We ran HSE06 on a N-on-O substitution (N_O) in m-HfO₂ (O sublattice position coordinated by 3 Hf atoms, mean separation 2.08 Å, total spin magnetization 0 μB (charge state +3), 1 μB (charge state +2), metastable state of the +2 defect) (remark: one charge is never the lowest (negative U); a lower electronic state was found; such values missed their lab check) and found that its relaxation energy (charge +3, from the geometry of charge +2) is 1.93 eV and its relaxation energy (charge +2, from the geometry of charge +3) is 3.93 eV.